## Mn2VSe3 in #6, neutral native Mn interstitial (Mn_i), supercell size: 24 atoms
r2SCAN+rVV10 results
maximum spin magnetic moment on a single atom: 4.174 Bohr magnetons

## IrWNb6 in #38
DFT (LDA) results
electronic density of states near the Fermi level (within about 0.4 eV): 0.714 states/eV per atom

## Nb10Ti in #12, substitutional Ta on the Nb site (TaNb) (site 1 of 5), substituted fraction x = 1/30
r2SCAN+rVV10 results
electronic density of states near the Fermi level (within about 0.4 eV): 1.395 states/eV per atom

## LaYSeS in R3m, In substituting for Y, 1 in 7
DFT-PBEsol results
electronic density of states near the Fermi level (within about 0.4 eV): 0.454 states/eV per atom

## Ni4Pt7 in #2
DFT-PBEsol results
a-axis length: 4.603 Å
b: 4.662 Å
cell parameter along the c axis: 7.074 Å
density ρ: 17.84 g/cm3
average distance from each atom to its closest neighbor: 2.628 Å
shortest interatomic distance: 2.613 Å

## ordered CdS0.8Se0.2 in #166
DFT-PBEsol results
remark: without LO-TO splitting
highest optical phonon frequency at Γ: 264 cm⁻¹

## Nb2WCN2 in P-6m2
r2SCAN+SOC results
electronic density of states near the Fermi level (within about 0.2 eV): 0.242 states/eV per atom

## AgSbSe in #62, (010)-oriented surface, 10.7 Å thin film
DFT-HSE06 results
computed E_gap: 0.00 eV

## BaAg2HfSe4 in I222, (001) surface, 12.7 Å film
DFT-HSE06 results
computed direct band gap: 2.125 eV

## AlTiTaO6 in P42nm, (100) surface, 4.6 Å film
AM05 results
valence band maximum below the vacuum level: 7.75 eV

## CuCd2P2O8 in #2, (001)-oriented surface, 13.0 Å thin film
DFT (LDA) results
remark: doubtful
vacuum work function: 6.12 eV

## PdAu4Ag4 in I4/mmm, (001) surface, 8.0 Å film
DFT-HSE06 results
vacuum work function: 4.53 eV

## W3MoS3Te5 in P1, neutral S vacancy (site 1 of 3), 24-atom cell, from the pure elements
DFT-HSE06 results
remark: doubtful: it includes the strain energy of another functional's geometry
formation energy: 3.57 eV

## Ag7Au4Sb in #12
DFT-HSE06 results
computed E_gap: 0.00 eV

## B2 cobalt aluminide, substitutional Cr on the Co site (CrCo), substituted fraction x = 1/16
r2SCAN+rVV10 results
remark: doubtful
electronic density of states near the Fermi level (within about 0.4 eV): 0.318 states/eV per atom
spin polarisation in the vicinity of the Fermi level: 35.95 %
net spin magnetisation per cell: 5.795 Bohr magnetons
maximum spin magnetic moment on a single atom: 2.842 Bohr magnetons

## Pd2Ge2S4TeSe in Cm
DFT (LDA) results
effective mass of electrons: 0.33 m0